First-principles data

near-interface oxygen vacancy in a-Al2O3/a-In3GaZn2O8, z = 5.2 Å into a-In3GaZn2O8 (z = 0 at interface 2), bonding neighbors: 2 In, 2 Zn by TASK (remark: one site in one model; a metastable level in HSE06; the glass itself may hold the carrier; a lower structure may be missing; the same calculation in HSE06 missed its lab check) => Fermi level above the amorphous In3GaZn2O8 VBM at which charge states +2 and +1 have equal formation energy 2.06 eV
V_O with 2 added F near the a-HfO2/a-In3GaZn2O8 interface, depth in a-HfO2 = 0.1 Å, relative to interface 1 by TASK (remark: one site in one model; one charge is only metastable; the glass itself may hold the carrier; the same calculation in HSE06 missed its lab check) => Fermi level above the amorphous In3GaZn2O8 VBM at which charge states +1 and 0 have equal formation energy -0.66 eV